Calculated properties

Nb5Si3 (I4/mcm) by r²SCAN+rVV10//rev-vdW-DF2 => heat of formation -0.8 eV/atom; vs experimental value: formation enthalpy = -452.2 kJ/mol, or -0.5858 eV/atom
HfZrO4 (Pc), F on O's site next to W on Hf's site, an ordered alloy, in its lowest form at each charge by DFT-r2SCAN (remark: not checked against measurements) => Ω_rel at q = 0 3.4 Å^3
CH3CHCH2* → CH3CHCH* + H* on Ru(10-11) by optB88-vdW//rev-vdW-DF2 (remark: the same calculation in rev-vdW-DF2 missed its lab check) => barrier height from the adsorbed reactant to the transition state 0.39 eV, E_TS − E(gas-phase reactant) -1.13 eV
amorphous Si3N4 film surface with NH2 and NH site densities of 4.3 and 4.3 nm⁻², respectively, reaction [C5H7O2]* + HfI4 → I* + [C5H7O2]HfI3 at a full inhibitor layer of acetylacetone (enol) (bound by Hacac + NH2* → C5H7O2* + NH3; 3.4 per nm²), less one molecule per cell,, 1.16 nm² cell by r²SCAN+rVV10 (remark: one patch of a glass that a learned potential made; the slab has a lower form) => Bader partial charge on the reacting Si atom in the transition-state structure 3.01 e, Bader partial charge on the reacting O atom in the transition-state structure -1.27 e, Bader partial charge on the reacting Hf atom in the transition-state structure 2.28 e, Bader partial charge on the reacting I atom in the transition-state structure -0.55 e
*Hf(NH2)I2 → *Hf(NH2)I + *I on the Hf/N-terminated HfN(100) facet by harmonic transition-state theory on optB88-vdW//rev-vdW-DF2 (remark: the same calculation in rev-vdW-DF2 missed its lab check on barriers) => log10 of the forward rate constant in s⁻¹ at 200 °C 11.7, log10 of the forward rate constant in s⁻¹ at 300 °C 11.8, log10 of the forward rate constant in s⁻¹ at 400 °C 11.9
near-interface carbon interstitial in SiO2/4H-SiC(1-100), 0.9 Å into the 4H-SiC from interface 1, bonded to 3 C at charge +2, bonded to 3 C + 1 Si at charge -4 by DFT-HSE06 (remark: one site in one model) => total spin magnetisation in charge state +2 0.00 μB, shortest bond distance from the C atom, to a neighboring C, charge state +2 1.466 Å, IAO atomic charge of C for the defect in charge state +2 0.18 e
cubic diamond (C), Cl substitutional, charge -2, spin 1/2, about Cs symmetry, nucleus: Cl with 3 C at 1.73 to 2.06 Å, part of the defect, 2.06 Å from the atom with the most spin by PBEsol on HSE06 geometries => ³⁵Cl NQCC -57.8 MHz, net spin within the atom's Voronoi cell 0.185 electrons
zinc-blende GaAs (F-43m), Cd incorporated on the Ga sublattice, charge -1 by DFT-HSE06 => diagonal element of the isotropic on-site force-constant matrix of Cd 7.6 eV/Å²
gas-phase reaction Ta(CH3)3Cl2 → Ta(CH2)(CH3)Cl2 + CH4 by ωB97M(2)//PBE0-D3(BJ) (remark: the same calculation in ωB97M-V missed its lab check on main-group barriers) => activation enthalpy at 298 K (one step) 156.5 kJ/mol
wurtzite Al0.67Sc0.33N alloyed with La at 2.08% of the cation sites, stress-free, one quasi-random Al31Sc16LaN48 cell by r²SCAN+rVV10 => CN_eff(N) 3.8, average bond distance of N to its bonded neighbors 1.954 Å
strontium-doped ZrO2 in the polar Pca2_1 phase, Sr on 3.12% of cation sites with compensating V_O on 1.56% of O sites, clamped to the polar phase's (111) plane at -2% biaxial strain, in its own lowest orientation, one quasi-random Zr31SrO63 cell by r²SCAN+rVV10 => average QTAIM atomic charge of Sr 1.59 e, average QTAIM atomic charge of Zr 2.68 e, average QTAIM atomic charge of O -1.34 e
a-InGaZnO4 model prepared by cooling at 3 K/ps, Ga atom (neighbours O at 1.85, 1.87 and 1.87 Å; nearest metal Ga at 3.15 Å; 1.87 Å from the defect) with the most spin in its sphere at an O vacancy (charge +1; the missing O was bonded to 1 In, 1 Ga and 1 Zn; nearest metals Ga at 1.9 Å, In at 2.1 Å, Zn at 2.2 Å, Ga at 3.6 Å and Ga at 3.7 Å) by DFT-r2SCAN (remark: a learned potential made the glass; this form is never the stable one in HSE06) => s-orbital spin population in the atom's PAW sphere 0.126 electrons, p component of the local spin magnetization in the PAW sphere 0.110 electrons, local d spin magnetization in the PAW sphere 0.003 electrons
gas-phase dissociation HfMeF⁺ → HfF⁺ + CH3 by ωB97M-V//ωB97X-D3(BJ) (remark: not checked against measurements; spin-contaminated) => ΔE of dissociation at 0 K 3.06 eV
gas-phase DEA reaction AlO(OH) + e⁻ → Al(OH) + O⁻ by PBE0-D3(BJ)//ωB97X-D3(BJ) (remark: not checked against measurements) => thermochemical onset at 0 K 2.80 eV
reaction ZrCl2* + H* → ZrCl* + HCl* on Si-terminated ZrSi2(021) (axes c < a < b) by rev-vdW-DF2 => length of the breaking Zr-Cl bond in the transition state 3.50 Å, length of the forming Cl-H bond in the transition state 1.31 Å, magnitude of the imaginary vibrational wavenumber at the saddle point, slab kept rigid 25 cm^-1, net atomic Bader charges summed over the adsorbate in the transition state 0.77 e, zero-point energy correction to the forward activation energy -0.01 eV
a single Cu adatom on monolayer 1T-PtSe2 by r²SCAN+rVV10 (remark: may depend on the cell and k-mesh) => shortest distance to an Se atom at the most stable adsorption site 2.39 Å, adatom z coordinate at its ground-state site, with the clean surface's topmost atom at z = 0 1.23 Å, QTAIM (Bader) charge at the minimum-energy site 0.40 e, absolute Hirshfeld spin moment of the adatom at its most stable site 0.05 μB
amorphous Ta2O5 surface with an OH density of 4.7 nm⁻², reaction [C6H5N]H* + MoO2Cl2 → [C6H5N]MoOCl2(OH)* at a full inhibitor layer of aniline (bound by aniline + OH* → C6H6N* + H2O; 3.9 per nm²), 1.27 nm² cell, gas at 10 Pa by transition-state theory on rev-vdW-DF2//r²SCAN+rVV10 (remark: not checked against measurements; one patch of a glass that a learned potential made; the product can fall back, so it assumes a further step that takes 1 s; the slab has a lower form; with estimated vibrations) => log10 of net reaction events per site per second at 250 °C, disregarding competing reactions -20.0, log10 of net reaction events per site per second at 400 °C, disregarding competing reactions -18.8, log10 of net reaction events per site per second at 550 °C, disregarding competing reactions -18.1
the gas-phase dissociation CF3CH=CF2 → CF2=CH + CF3, parent molecule: 1,1,3,3,3-pentafluoropropene by B2GP-PLYP-D3(BJ)//ωB97X-D3(BJ) (remark: not checked against measurements) => bond dissociation energy (BDE) at 0 K 4.69 eV
cation-deficient wurtzite Zn0.67Mg0.33O with 2.08% of cation sites vacant to compensate Ti on 2.08% of cation sites, stress-free, one quasi-random Zn30Mg16TiO48 cell, single domain by r²SCAN+rVV10 (remark: this method missed its lab check) => d33 18.4 pm/V, d31 -7.8 pm/V, d15 -10.6 pm/V, piezoelectric strain coefficient d33,f of a laterally clamped film, along c 8.96 pm/V
Al7BN8 (Cm), vanadium incorporated on the Al sublattice, an ordered alloy, on the 4b site with 4 N neighbours at a mean 1.90 Å by DFT-r2SCAN => d_NN(V–N) at q = +2 1.76 Å, off-centre displacement of the V atom at charge +2 0.12 Å, d_NN(V–N) at q = +1 1.88 Å, off-centre displacement of the V atom at charge +1 0.07 Å, d_NN(V–N) at q = 0 1.93 Å, off-centre displacement of the V atom at charge 0 0.08 Å
clean (001)-oriented C54 TiSi2 surface, surface Ti atom (bonded to 8 Si, and to C of the adsorbate; 0.1 Å above the adsorbate-free surface's top heavy atom) beside intact adsorbed MgCp2, coverage 0.64 per nm² by r²SCAN on r²SCAN+rVV10 geometries (remark: the thin slab distorts; the surface is metastable, as it has a lower form; partly dissociated, with a bond stretched by over 18%) => ground-state Bader charge of Ti 1.32 e, final-state Bader charge of Ti, including the core-hole charge 0.92 e
Pca2₁ HfO2 with 6.25% Ti on the cation sites, (111) film at -3% biaxial strain, one quasi-random Hf30Ti2O64 cell, single domain, axis 1 the long one and 3 along the polarization as counted from fluorite by DFT-r2SCAN (remark: not checked against measurements) => piezoelectric coefficient e33 -1.80 C/m2, piezoelectric coefficient e31 -1.43 C/m2, piezoelectric coefficient e32 -1.74 C/m2, piezoelectric coefficient e15 -0.20 C/m2, piezoelectric coefficient e24 0.81 C/m2
Si–O scission (cluster: Si(OSiH3)2(CH3)-OSiH3, model for: low-k OSG, etchant: aq. NH2O⁻), 3 further explicit waters, etchant at 1 mol/L, associative path by ωB97M-V/SMD//B3LYP-D4 (remark: this method missed its lab check) => relative Gibbs energy of the pre-reactive complex (25 °C, separated reactants as zero) 35.6 kJ/mol, ΔG‡(TS1) vs. separated reactants (Si–O formation, 25 °C) 40.2 kJ/mol, ΔG_IM relative to the sum of the isolated reactants (adduct intermediate, T = 25 °C) 5.0 kJ/mol, G_rel(TS2) at 25 °C (Si–O bond rupture, isolated reactants = 0) 42.8 kJ/mol, G_rel of the product complex (25 °C, reference: infinitely separated reactants) 8.3 kJ/mol
interstitial O in the subsurface of Si-terminated tetragonal WSi2(112), the most weakly bound atom of an adsorbed layer of 4.8 O atoms/nm² (4 per cell), with the others left on the surface, most stable site 2.15 to 4.3 Å deep by rev-vdW-DF2 => maximum displacement d_max of any host atom in response to all O in the supercell 0.48 Å, lattice distortion energy of the host per cell, induced by all O atoms together 2.59 eV
atomic Cl adsorbed on fluorinated hexagonal La2O3(0001), with 15.0 F per nm², coverage 0.83 per nm² by RPBE-D3//r²SCAN+rVV10 (remark: not checked against measurements; one of several forms of this termination; the surface is metastable, as it has a lower form) => E_slab+ads − E_slab − E_ads,free -1.21 eV, adsorption energy E_ads, with ½ E(Cl2) as the adsorbate reference 0.08 eV
YCuPb (P6_3mc), r2SCAN structure by r²SCAN + SOC => ballistic conductance per unit area across the (0001) plane 0.0615 ×10¹⁵ S/m², ballistic conductance per unit area across the (10-10) plane 0.101 ×10¹⁵ S/m², ballistic conductance per unit area across the (11-20) plane 0.104 ×10¹⁵ S/m², ballistic conductance per unit area across the (10-11) plane 0.0950 ×10¹⁵ S/m²
gaseous InCl2(NC4H8), name: dichloro(pyrrolidino)indium by PBE0-D3(BJ)//ωB97X-D3(BJ) (remark: not checked against measurements; the ion is at best metastable) => ionization energy (adiabatic) 7.57 eV
the gas-phase abstraction Ru(dmbd)(CO)3 + NH2 → Ru(CH3C(CH2)C(CH2)CH2)(CO)3 + NH3, dmbd: 2,3-dimethylbutadiene by ωB97X-D3(BJ) => length of the reacting C–H bond in the first reactant 1.10 Å, Mayer bond order of the first reactant's reacting carbon–hydrogen bond 0.96, atomic charge of Ru in the first reactant from Hirshfeld population analysis 0.29 e, partial charge on the reacting carbon atom of the first reactant (Hirshfeld) -0.11 e
unsupported 7-cation-layer (110) slab cleaved from ferroelectric o-HfO2 (Pca21), polar axis c, bare by r²SCAN+rVV10 (remark: the same calculation in HSE06 missed its lab check; the k-mesh can miss a band edge) => ionization energy from the bulk VBM at the surface with the higher vacuum level 6.37 eV, IP (bulk VBM, lower-vacuum-level side) 6.25 eV
EtSH adsorbed on a free monolayer of MoS2, coverage 0.72 per nm², intact by rev-vdW-DF2//r²SCAN+rVV10 (remark: not checked against measurements) => E_slab+ads − E_slab − E_ads,free -0.33 eV
SiI2OC(CH3)(CHC(CH3)(O))(a) fragmentation to acac(a) + SiI2(a) on (011)-oriented PtSi with a terminating layer of Si (axes chosen so that b < a < c), acac: acetylacetonate by RPBE//rev-vdW-DF2 (remark: a much lower path may exist) => barrier height from the adsorbed reactant to the transition state 1.45 eV
bare Pt(111) surface relative to amorphous SiO2 with 4.1 OH nm⁻², initial uptake of tetrakis(dimethylamido)molybdenum with no inhibitor, precursor at 10 Pa by transition-state theory on r²SCAN+rVV10 (no better than guessing on published processes) (remark: this method missed its lab check on sticking probabilities; first steps on ideal surfaces, not a film's selectivity; one patch of a glass that a learned potential made; the slab has a lower form; this approach missed its lab check on selectivity; uptake on Pt(111) may be too high; uptake on SiO2 may be too high) => lg of the substrate-to-substrate uptake rate ratio, Pt(111) divided by SiO2, T = 150 °C 0.0, lg of the substrate-to-substrate uptake rate ratio, Pt(111) divided by SiO2, T = 250 °C 0.0, lg of the substrate-to-substrate uptake rate ratio, Pt(111) divided by SiO2, T = 350 °C 0.0